First-principles data

MnAl (manganese aluminum) (space group Pmma, No. 51), (100) facet, t_film = 8.5 Å by PBEsol → work function Φ 4.71 eV
FeB4 (iron tetraboride) (space group P6_3/mmc, No. 194), (10-10) facet, t_film = 4.9 Å by PBEsol → work function Φ 4.83 eV
(010)-oriented PdGaF6 surface (space group P-1, No. 2), t_film = 11.2 Å by HSE06 → work function Φ 9.89 eV
(10-10)-oriented LuCuIn surface (space group P-62m, No. 189), t_film = 18.9 Å by AM05 → work function Φ 3.04 eV
(001)-oriented Ti8In surface (space group I4/mmm, No. 139), t_film = 7.8 Å by HISS → work function Φ 3.74 eV
(010)-oriented AgCuO2 surface (space group P2_1/c, No. 14), t_film = 4.9 Å by rev-vdW-DF2 → work function Φ 5.33 eV
(0001)-oriented Au3In3Sb surface (space group R-3, No. 148), t_film = 11.2 Å by PBEsol → work function Φ 4.28 eV
Cu3Ge (tricopper germanide) (space group Pm-3m, No. 221), (311) facet, t_film = 11.0 Å by PBEsol → work function Φ 4.55 eV; vs experiment: Cu3Ge (Pmmn): work function = 4.47 eV (epitaxial film on sapphire, average value, Kelvin probe force microscopy)
(0001)-oriented Mg2Sc2Ag3 surface (space group R-3m, No. 166), t_film = 7.1 Å by PBEsol (remark: doubtful) → work function Φ 3.69 eV
TaWMo, (100) film, t ≈ 13 Å, outermost Mo atoms replaced with Nb by HSEsol+SOC → work function Φ 4.18 eV
Ti2GaC (space group R-3m), (11-20) surface, 6.1 Å film by LDA → work function Φ 3.48 eV
V5Ru6Si (space group Cmmm), (010) surface, 19.0 Å film by N12 → work function Φ 4.38 eV
Au2CuSn4 (space group C2/m), (110) surface, 7.7 Å film by r2SCAN → work function Φ 4.32 eV
(11-20)-oriented LaNiSi2 surface (space group R-3m, No. 166), t_film = 3.9 Å by r2SCAN → work function Φ 3.76 eV
(010)-oriented beta-RbCO2 surface, t_film = 16.9 Å by LDA (remark: doubtful) → work function Φ 4.11 eV
(110)-oriented Pd2AgSb surface (space group Fm-3m, No. 225), t_film = 11.4 Å by PBEsol → work function Φ 4.77 eV